DFT results

At the rev-vdW-DF2 level, Al(CH3)3 adsorbed on Mo(110) precovered with 3.6 CH3 per nm² (1.12 nm² cell) (remark: this method missed its lab check on clean surfaces; an adsorbed state may be short-lived) shows a change in adsorption energy relative to the clean surface (positive = weaker binding) of 0.39 eV.
According to r²SCAN+rVV10, a freestanding HfO2 membrane with (111) faces and 5 cation layers, derived from the polar oIII polymorph (Pca2_1) (polar axis [001], adsorbed species: NH2⁻ (positive face) and H⁺ (negative face), 1 each per 45 Å²) (remark: not checked against measurements) has a surface formation energy (mean of both faces, relative to the crystal and free NH3 at 0 K) of 1.36 J/m², an excess energy over the bulk monoclinic (P21/c) polymorph and free NH3 molecules at 0 K of 427.1 meV per cation, an energy of the uncleaved crystal above the bulk monoclinic phase (space group P21/c) of 44.8 meV per cation and a reaction energy ΔE per +/− charge pair deposited on the surfaces of the adsorbate-free slab, with NH3 as reactant (negative if downhill) of -2.240 eV.
At the r2SCAN meta-GGA level, Al on Zr's site paired with one Zr vacancy in Al3Zr [I4/mmm] (D023 structure) (remark: not checked against measurements; a lower path may exist; an unusually large prefactor, for which the harmonic approximation is untested) shows a Vineyard prefactor of the jump rate, c-axis hop of 2800 THz.
At the harmonic transition-state theory on RPBE//rev-vdW-DF2 level, CH3CH(CH3)CH3* → CH3CH(CH2)CH3* + H* on Al/Ni-terminated NiAl(110) shows a common logarithm of the rate constant of the back reaction in s⁻¹ per site, at 300 °C and unit coverages of 8.2 and a log10 of the fraction of gas-phase collisions with the surface that lead to reaction at 300 °C of -18.2.
According to DFT-LDA, non-polar orthorhombic Hf0.5Zr0.5O2 (space group Pbcn) (εxx = εyy = -2% referred to the polar phase's (001) plane, this phase's own lowest-energy orientation, one SQS realization, Hf16Zr16O64) (remark: not checked against measurements) has a smallest pseudocubic lattice constant of 4.897 Å, an intermediate pseudocubic lattice parameter of 5.094 Å and a long-axis lattice parameter of the pseudocubic cell of 5.646 Å.
According to ωB97M-V/SMD//B3LYP-D4, the aqueous cleavage of the Si-Si bond of SiH2(OH)-Si(SiH3)3 (a cluster model of silicon) by OH⁻ (3 further explicit waters, etchant at 1 mol/L, associative path) (remark: this method missed its lab check) has a reactant-complex free energy at 25 °C, referenced to the free reactants of -18.7 kJ mol⁻¹, a free energy of the Si–O bond-forming transition state TS1 relative to the isolated reactants at 25 °C of 40.4 kJ mol⁻¹, a Gibbs free energy at 25 °C of adduct intermediate Int1 referenced to the infinitely separated reactants of -2.4 kJ mol⁻¹, a free energy of intermediate 2, with the bond cleaved and a new group on the centre, relative to the isolated reactants at 25 °C of -47.8 kJ mol⁻¹, a ΔG(separated reactants → H-transfer TS3) at 25 °C of -22.7 kJ mol⁻¹ and a Gibbs free energy change from the separated reactants to the product complex at 25 °C of -94.8 kJ mol⁻¹.
At the a mean-field microkinetic model on optB88-vdW//rev-vdW-DF2 (worse than guessing on published processes) level, thermal ALD of RuSi on Ru/Si-terminated CsCl-type RuSi(110) from Ru(acac)2(CO)2, then SiH4, then H2 (doses: 10 Pa for 2 s then 100 Pa for 10 s then 100 Pa for 10 s, with 5 s purges, acac: acetylacetonate) (remark: this model missed its lab check; the model has no sink for the precursor's carbon, so any that stays limits growth; saturation is unsure, as dense layers rebuild the surface; no growth of RuSi, with solid SiO2 favoured; that may be false, as this functional puts deposition too far uphill; not yet steady) shows a net number of Ru atoms deposited per unit area per cycle at 100 °C of 0.0092 atoms/nm² and a net number of Si atoms deposited per unit area per cycle at 100 °C of 0.014 atoms/nm².
According to LAK, Pt7Cu [Fm-3m] (remark: not checked against measurements) has a product of bulk resistivity and electron mean free path, ρ₀λ, for constant mean free path of 5.12 ×10⁻¹⁶ Ω m².
According to r²SCAN+rVV10 with HSE06 band edges, a Ti-on-Sb substitution (TiSb) in rhombohedral Sb2Te3 (using elemental reference phases for the atomic chemical potentials) (remark: an unsure finite-size correction; not checked against measurements) has an energy of defect formation with the Fermi level at the gap centre of -1.51 eV and an equilibrium charge state for a mid-gap Fermi level of 1 e.
At the LAK + Boltzmann transport with a constant mean free path level, Nb4NiSi [P4/mcc] (at the r2SCAN equilibrium geometry) (remark: not checked against measurements) shows a transverse Lorentz-force magnetoresistance Δρ/ρ (mean over three axes, B × MFP = 100 T nm) of 3.8 %, a transverse Lorentz-force magnetoresistance Δρ/ρ (mean over three axes, B × MFP = 1000 T nm) of 75 %, an orbital Δρ∥/ρ0 averaged over three axes at Bℓ = 100 T·nm of 1.7 % and an orbital Δρ∥/ρ0 averaged over three axes at Bℓ = 1000 T·nm of 23 %.
According to LAK on r²SCAN geometries, an In atom (neighbours O at 2.02, 2.03, 2.11, 2.36 and 2.51 Å; nearest metal Ga at 3.18 Å; 2.6 Å from the defect) at an O vacancy (charge +1; the missing O was bonded to 1 In and 2 Ga; nearest metals Ga at 2.1 Å, Ga at 2.5 Å, In at 2.6 Å, In at 3.3 Å and Ga at 3.3 Å) in amorphous In-Ga oxide (In:Ga = 2:1) (remark: not checked against measurements; a learned potential made the glass; it may ionize in a larger cell; the isotropic part lacks core polarization; this form is never the stable one in HSE06) has a ¹¹⁵In isotropic hyperfine coupling constant of 159 MHz, a ¹¹⁵In HFCC (smallest-magnitude principal component) of 157 MHz, a ¹¹⁵In HFCC (intermediate-magnitude principal component) of 158 MHz and a largest-magnitude eigenvalue of the In-115 hyperfine matrix of 163 MHz.
According to RPBE on rescaled rev-vdW-DF2 geometries, substitutional Ag at a site 2.1 Å below the Cu(111) surface (remark: the same calculation in rev-vdW-DF2 missed its lab check on pure metals) has a substitutional energy of Ag at the Cu site (μ_Ag and μ_Cu from the pure solids) of 0.45 eV and an E_seg (vs. equivalent site 4.1 Å deep, negative when this site is preferred) of 0.00 eV.
At the r²SCAN on HSE06 geometries level, F on a lattice site (FC) in diamond (C) (charge -2, spin 1/2, about Cs symmetry, nucleus: C with 4 C at 1.46 to 1.55 Å, 1.46 Å from the atom with the most spin) (remark: in a test radical the isotropic part was over 25% off the all-electron value) shows a ¹³C isotropic hyperfine parameter a_iso of -25.5 MHz and a dipolar part of the ¹³C hyperfine interaction, (A∥ − A_iso)/2 of 1.12 MHz.
At the r²SCAN-D4//ωB97X-D3(BJ) level, cleavage of the SiH2(NC4H8)–H bond in gas-phase SiH3(NC4H8) (ligand: pyrrolidino) (remark: not checked against measurements) shows a bond strength (BDE, 0 K) of 3.55 eV.
According to r²SCAN+rVV10, w-AlN with 18.8% Ge and 6.25% compensating vacancies on the cation sublattice (0 GPa, Al36Ge9N48 quasirandom supercell, single configuration) (remark: this method missed its lab check) has a square of the thickness-mode electromechanical coupling factor kt of 6.6 %.
According to HSE06 on r²SCAN geometries, a Zn atom (bonded to 4 O; 3.26 Å from the defect) at an O vacancy (charge 0; the missing O was bonded to 2 In, 1 Ga and 1 Zn; nearest metals Ga at 1.5 Å, Zn at 1.8 Å, In at 2.0 Å, In at 2.5 Å and Zn at 3.3 Å) in InGaZnO4 quenched into the amorphous state at 3 K ps⁻¹ (remark: such values missed their lab check; a learned potential made the glass) has a ⁶⁷Zn quadrupolar coupling constant C_Q of 14.5 MHz.